{"compound": "bare tungsten(110)", "system": "(2,4-dimethylpentadienyl)(ethylcyclopentadienyl)ruthenium adsorbed, 1.13 nm² supercell", "method": "transition-state theory on r2SCAN+rVV10", "remark": "crowded by its periodic images; the adsorbed molecule has a nearly broken bond", "Arrhenius activation energy of molecular desorption at 250 °C [eV]": 4.61, "log10 of the pre-exponential factor for molecular desorption in s⁻¹ at 250 °C": 20.0, "base-10 logarithm of the rate constant for desorption of the intact molecule in s⁻¹ at 150 °C": -34.9, "base-10 logarithm of the rate constant for desorption of the intact molecule in s⁻¹ at 250 °C": -24.3, "base-10 logarithm of the rate constant for desorption of the intact molecule in s⁻¹ at 350 °C": -17.2, "base-10 logarithm of the rate constant for desorption of the intact molecule in s⁻¹ at 450 °C": -12.1}
{"compound": "the transition state of the gas-phase protolysis IrCp(CO)2 + N2H4 → Ir(NH2NH)(CO)2 + CpH", "system": "singlet path", "method": "ωB97X-D3(BJ)", "magnitude of the imaginary wavenumber [1/cm]": 343, "q_Hirshfeld (first reactant fragment) [e]": 0.07}
{"compound": "reaction AlH(N(CH3)3)* → Al(N(CH3)3)* + H* on Al-terminated Al3Ti(110)", "method": "harmonic transition-state theory on r2SCAN+rVV10//rev-vdW-DF2", "remark": "the same calculation in rev-vdW-DF2 missed its lab check on barriers; the saddle has no imaginary mode on a rigid slab", "log10(kf/s⁻¹) at 200 °C": 6.6, "log10(kf/s⁻¹) at 300 °C": 7.7, "log10(kf/s⁻¹) at 400 °C": 8.5, "300 °C reverse rate constant per site at unit coverages, log10(k/s⁻¹)": 8.4}
{"compound": "the aqueous reaction CH3C(O)OOH + Si(SiH3)3(OSiH3) → CH3COOH + Si(SiH3)2(OSiH3)2", "system": "undissociated molecules at 1 mol/L in pure water, no explicit solvent", "method": "PBE0-D3(BJ)/SMD//B3LYP-D4", "remark": "checked against only a few measurements", "Gibbs free energy of reaction at 25 °C [kJ/mol]": -490.6}
{"compound": "sp²-bonded amorphous phase of BN", "system": "one Kr atom, transition state at the bottleneck of one cell, ring of 8 B and 8 N atoms, centered 2.02 Å from the nearest atom of the unperturbed glass, shortest Kr–B distance 2.48 Å", "method": "r2SCAN+rVV10", "remark": "the glass is a bond-switching model", "ω_harm of the guest (highest mode, fixed host) [1/cm]": 240, "ω_harm of the guest (2nd highest mode, fixed host) [1/cm]": 100}
{"compound": "InP", "space_group": "F-43m", "system": "in shear on (111) along [1-10], other stresses relaxed", "method": "r2SCAN meta-GGA", "true shear stress τ at γ = 1.4% [GPa]": 0.37, "true shear stress τ at γ = 3.5% [GPa]": 0.93, "true shear stress τ at γ = 7% [GPa]": 1.83, "true shear stress τ at γ = 10.5% [GPa]": 2.66, "true shear stress τ at γ = 14% [GPa]": 3.39, "true shear stress τ at γ = 17.5% [GPa]": 4.01}
{"compound": "gas-phase ion-pair formation e⁻ + NiCl2(thf) → NiCl2⁻ + THF⁺ + e⁻", "system": "thf: tetrahydrofuran", "method": "ωB97M-V//ωB97X-D3(BJ)", "remark": "not checked against measurements", "0 K thermochemical threshold energy [eV]": 7.32}
{"compound": "surface reaction Al(CH3CH(CH2)CH3)2(ads) + RuCl4(ads) → Al(CH3CH(CH2)CH3)2Cl(ads) + RuCl3(ads) on Al-terminated RuAl(100)", "method": "optB88-vdW//rev-vdW-DF2", "remark": "this method puts whole depositions too far uphill; a bond is so stretched that an adsorbate may be little more than its pieces", "energy of reaction with all species adsorbed separately [eV]": -0.73}